[DFT-PBE] In2CTe [R3m, rhombohedral], (11-20) facet, 6.0 Å film: mean NN distance = 2.360 Å, extent of the slab's atomic coordinates along the surface normal = 4.808 Å, shortest nearest-neighbor distance = 2.146 Å
[revPBE] CuPt-ordered InGaAs2 [R3m], Pb substituting for In, 1 in 7: calculated HOMO-LUMO gap = 0.000 eV
[DFT (LDA)] ordered GaTe0.5Se0.5 [P63mc, hexagonal], nanosheet, 3 layers (remark: doubtful): E_vac − E_VBM = 5.56 eV
[DFT-HSE06] AlN [F-43m], (110) surface, 7.8 Å film: calculated electronic band gap = 3.49 eV [lab value: bulk AlN (zinc blende, F-43m): band gap 5.34 eV (indirect)]
[SevenNet-0+D3(BJ) (machine-learned potential)] ordered Zr0.5Ti0.5Cl4 [P2, monoclinic]: average volume per atom = 25.6 A^3/atom
[DFT-PBEsol] anatase-type zirconia: a = 4.000 Å, c-axis length = 10.65 Å
[DFT-PBEsol] ordered Ta0.25Nb0.75 [Fm-3m, cubic], (110) facet, 4.6 Å film: workfunction = 4.57 eV
[DFT (LDA)] Al2B2N2AsP [Pmm2, orthorhombic]: average volume per atom = 14.4 A^3/atom